Computed values

gas-phase dissociative electron attachment e⁻ + InHMe2 → InMe2⁻ + H
functional: ωB97M-V//ωB97X-D3(BJ)
remark: not checked against measurements
thermodynamic threshold (T = 0 K): 1.82 eV

gas-phase dissociation TaF5(NH3)⁺ (in loosely held pieces) → TaF5⁺ + NH3
functional: ωB97M-V//ωB97X-D3(BJ)
remark: not checked against measurements
0 K dissociation energy: 3.96 eV

reaction Pt(OH)₂(g) + e⁻ → Pt(OH)⁻(g) + OH(g)
functional: r²SCAN-D4//ωB97X-D3(BJ)
remark: not checked against measurements; a ground state's spin is unsure
thermodynamic threshold (T = 0 K): 1.93 eV

alpha-tin monoxide (space group No. 129), (Hᵢ–Hᵢ) defect complex, charge +2
functional: DFT (r2SCAN)
remark: such values missed their lab check, which had only other elements
Sn 3d binding energy shift relative to defect-free bulk in the initial-state approximation (single atom 2.0 Å from the defect centre): 0.41 eV
Sn 3d binding energy shift relative to defect-free bulk in the initial-state approximation (single atom 2.1 Å from the defect centre): 0.41 eV
Sn 3d binding energy shift relative to defect-free bulk in the initial-state approximation (single atom 2.8 Å from the defect centre): 0.35 eV
Sn 3d binding energy shift relative to defect-free bulk in the initial-state approximation (single atom 3.0 Å from the defect centre): 0.60 eV
Sn 3d binding energy shift relative to defect-free bulk in the initial-state approximation (single atom 4.0 Å from the defect centre): 0.24 eV
Sn 3d binding energy shift relative to defect-free bulk in the initial-state approximation (single atom 4.4 Å from the defect centre): 0.23 eV

non-crystalline InGaZnO₄ formed by cooling at 3 kelvin per picosecond, O atom (bonded to 2 In and 1 Ga; 3.36 Å from the defect) (the lower in coupling of 2 such) at interstitial H (charge +1; as a hydroxyl; nearest metals Zn at 2.4 Å, Zn at 2.4 Å, In at 2.5 Å, Ga at 2.6 Å and Ga at 2.9 Å)
functional: HSE06 on r²SCAN geometries
remark: such values missed their lab check; a learned potential made the glass; includes a lasting rearrangement of the glass
¹⁷O quadrupolar coupling constant C_Q: 4.39 MHz

amorphous 5:1:6 indium-gallium-zinc oxide, Zn atom (bonded to 4 O; 2.40 Å from the defect) at an O vacancy (charge 0; the missing O was bonded to 2 In and 2 Zn; nearest metals Zn at 1.7 Å, In at 1.8 Å, In at 2.0 Å, Zn at 2.4 Å and Zn at 3.1 Å)
functional: LAK on r²SCAN geometries
remark: such values missed their lab check; a learned potential made the glass
⁶⁷Zn C_Q: 45.0 MHz

wet-chemical Si-Si bond oxidation by aqueous peracetic acid in a Si(OH)₃-SiH₃ cluster representing silicon, 3 further explicit waters, etchant at 1 mol/L, multistep oxidation
functional: ωB97M-V/C-PCM//B3LYP-D4
remark: this method missed its lab check; the change with temperature is unreliable
log10 of the pseudo-first-order Eyring rate constant per bond in s⁻¹ at 80 °C and 1 mol/L etchant: -1.7

an isolated pair of neutral Mg and Hf atoms, lowest electronic state found, relative to the separate atoms
functional: scalar-relativistic LDA
remark: not checked against measurements
interaction energy at a separation of 0.25 Å: 8220.5 eV
interaction energy at a separation of 0.3 Å: 5227.2 eV
interaction energy at a separation of 0.35 Å: 3465.9 eV
interaction energy at a separation of 0.4 Å: 2397.3 eV
interaction energy at a separation of 0.45 Å: 1710.6 eV
interaction energy at a separation of 0.5 Å: 1242.3 eV

reaction Ru(dmbd)* → Ru* + dmbd* on Al-terminated RuAl(100), dmbd: 2,3-dimethylbutadiene
functional: optB88-vdW//rev-vdW-DF2
remark: this method puts whole depositions too far uphill
ΔrE for separately adsorbed species: 0.53 eV

SiHOH* → OH* + SiH* on W(110)
functional: optB88-vdW//rev-vdW-DF2
remark: the same calculation in rev-vdW-DF2 missed its lab check
forward activation barrier from the adsorbed reactant: 0.66 eV

phosphosilicate glass with one P to eight Si (modelled as Si32P4O74), reaction P-O + HF → P-F + H-O of one molecule with one P-O bond, lowest found in a search over such bonds
functional: r²SCAN+rVV10
remark: barely checked against measurements; the glass is a bond-switching model; probably about 0.2 eV too low, to judge by coupled cluster on molecules; a higher saddle may lie on the way; the H passes by way of another atom
transition state energy ETS (referenced to the free gas and pristine glass): 0.34 eV

Zr-doped wurtzite AlN with Zr on 12.5% of cation sites and charge-compensating vacancies on 4.17% of cation sites, stress-free, one quasi-random Al40Zr6N48 cell, lowest unconstrained path found for polarization reversal in 48 formula units
functional: DFT (r2SCAN)
remark: not checked against measurements
switching barrier Eb: 64.6 meV per formula unit

cluster of 2 tantalum atoms on the ruthenium (0001) surface with a quarter monolayer of oxygen ordered (2×2) in hcp hollow sites, lowest form found, including any reaction with the surface
functional: r²SCAN+rVV10
remark: it reacts with the surface, and a lower structure may well be missing; the slab's magnetism may be an artefact
minimum Ta–Ta distance within the cluster: 3.17 Å
shortest adsorbate–O(surface) distance: 1.83 Å
net Bader charge of the cluster: 3.85 e
total Hirshfeld spin moment of the cluster: 0.0 μ_B
adhesion energy of the cluster to the support, without cluster relaxation energy (positive = attractive): 18.04 eV

nitrogen interstitial at the Σ5 (210)[001] symmetric tilt GB in NiAl (CsCl structure type), most stable interstitial site, one solute atom per 0.73 nm²
functional: DFT (r2SCAN)
remark: not checked against measurements
ΔE for moving the solute from an interstitial site in bulk NiAl to the segregation site (negative = downhill): -1.76 eV

the gas-phase ion-pair formation e⁻ + GaCl2(NC4H8) → GaCl(NC4H8)⁺ + Cl⁻ + e⁻, ligand: pyrrolidino
functional: PBE0-D3(BJ)//ωB97X-D3(BJ)
remark: not checked against measurements
thermodynamic threshold (T = 0 K): 7.81 eV

bare (100) face of TiN, reaction [CH3O]* + Hf(NMe2)4 → NMe2* + [CH3O]Hf(NMe2)3 (Hf(NMe2)4 = tetrakis(dimethylamido)hafnium) at a full inhibitor layer of trimethoxy(propyl)silane (bound by Si(nPr)(OMe)3 → SiC5H13O2* + CH3O*; 1.7 per nm²), 1.78 nm² cell
functional: r²SCAN+rVV10
remark: an unconfirmed saddle
reacting Hf–O bond distance at the saddle point: 2.06 Å
reacting N–Ti bond distance at the saddle point: 2.11 Å
reacting Hf–N bond distance at the saddle point: 3.09 Å